4H-carborundum, (P_{Si}–Vac_{Si}) defect complex, 4H polytype, charge -3, Cs symmetry, local vibrational mode: the highest of 3 found about its light atoms, mainly a stretch of C-P by PBEsol at r²SCAN's lattice (remark: the defect has a further local mode, which wasn't calculated) -> mode frequency (harmonic) 1021 cm-1
alpha-Al2O3 [R-3c], Y on Al's site, neutral by r²SCAN + T-matrix (remark: not checked against measurements) -> lowest resonant phonon-scattering frequency, sharp or broad, from the scattering phase shifts 3.8 THz
decomposition of adsorbed Ir(CH₂CH)(C₂H₄) to adsorbed Ir(CH₂CH) and adsorbed C₂H₄ on the Ir(100) surface by harmonic transition-state theory on rev-vdW-DF2 (remark: this method missed its lab check on barriers; the saddle is mainly another motion than the bond's breaking) -> log10(k1/s⁻¹), forward step, T = 200 °C 5.1, log10(k1/s⁻¹), forward step, T = 300 °C 6.3, log10(k1/s⁻¹), forward step, T = 400 °C 7.1, log10 of the reverse rate constant in s⁻¹ at 300 °C, per site at unit coverages 8.9
in-plane diffusion of O in the Σ3 (111)/[11̄0] symmetric tilt GB of BCC Mo by GGA-PBEsol (remark: the same calculation in r2SCAN missed its lab check) -> energy barrier for interstitial oxygen migration parallel to [11̄0] 1.64 eV, energy barrier for interstitial oxygen migration parallel to [112̄] 1.64 eV